DFT results

Calculations on NbPd2Pt [I4/mmm, tetragonal] with r2SCAN yield an average DOS within approximately ±0.4 eV of the Fermi level of 0.485 states/eV per atom, a highest Gamma-point phonon wavenumber of the calculated cell of 218.5 cm^-1 and an E_mix (ref. NbPd3 and NbPt3, both I4/mmm) of -15.32 meV per atom.
With r2SCAN+D4, we obtain for Ca2AgAuP2 [C2/m, monoclinic] an average DOS within approximately ±0.4 eV of the Fermi level of 0.118 states/eV per atom.
With rev-vdW-DF2, we obtain for rock-salt lanthanum monosulphide [Fm-3m, cubic] an average DOS within approximately ±0.4 eV of the Fermi level of 0.548 states/eV per atom.
With HSE06, we obtain for SrMgPtSi2 [F222, orthorhombic] an average DOS within approximately ±0.4 eV of the Fermi level of 0.275 states/eV per atom and a highest Gamma-point phonon wavenumber of the calculated cell of 403.5 cm^-1.
Calculations on ordered Sn0.9Si0.1 [I-4, tetragonal] with r2SCAN yield an average DOS within approximately ±0.4 eV of the Fermi level of 0.041 states/eV per atom and a highest Gamma-point phonon wavenumber of the calculated cell of 317.2 cm^-1.
Calculations on ordered W0.5Mo0.5Pt2 [P4/mmm, tetragonal] with TPSS yield an average DOS within approximately ±0.4 eV of the Fermi level of 0.700 states/eV per atom.
With rev-vdW-DF2, we obtain for HfAg5 [P4/mmm] an average DOS within approximately ±0.4 eV of the Fermi level of 0.512 states/eV per atom.
With GAM, we obtain for HfZrSn2Te8 [I-4m2, tetragonal] an average DOS within approximately ±0.4 eV of the Fermi level of 0.492 states/eV per atom.
Calculations on blue gold (AuIn2) with HSE12 yield an average DOS within approximately ±0.4 eV of the Fermi level of 0.280 states/eV per atom.
Calculations on Y4Ir2AgAuC2 [I4/mmm, tetragonal] with PBEsol yield an average DOS within approximately ±0.4 eV of the Fermi level of 0.363 states/eV per atom, a G_Hill of 62.83 GPa, an E_VRH of 162.2 GPa, a highest Gamma-point phonon wavenumber of the calculated cell of 993.0 cm^-1, a Hill-averaged Poisson ratio of 0.290 and an aggregate compressional wave velocity VP of 4.745 km/s.
Calculations on NbSi5C6 [P3m1, trigonal] with LDA yield an average DOS within approximately ±0.4 eV of the Fermi level of 0.206 states/eV per atom.
Calculations on Ta4Nb4MnFe [Cmmm, orthorhombic] with HSE06 yield an average DOS within approximately ±0.4 eV of the Fermi level of 0.578 states/eV per atom and a highest Gamma-point phonon wavenumber of the calculated cell of 281.4 cm^-1.